Compound  System  Functional  Remark  Result
w-aluminum nitride  B_{Al}–Y_{Al}, charge +1, spin 1/2, about Cs symmetry, nucleus: Al with 4 N at 1.85 to 1.91 Å, 1.91 Å from the atom with the most spin, mean of 2 alike  r2SCAN on HSE06 geometries  the sign means little, as η is near 1  e²qQ/h of ²⁷Al 4.69 MHz
θ-alumina  Si_{Al}–Si_{Al}, charge +1, spin 1/2, on the Al site with 4 O at a mean 1.77 Å and the Al site with 4 O at a mean 1.77 Å, about Cs symmetry, nucleus: Al with 6 O at 1.86 to 2.00 Å, 3.31 Å from the atom with the most spin  DD-PBE0 on HSE06 geometries  this charge is never the stable one  e²qQ/h of ²⁷Al 3.58 MHz; site spin magnetisation (Voronoi-cell integration) 0.018 electrons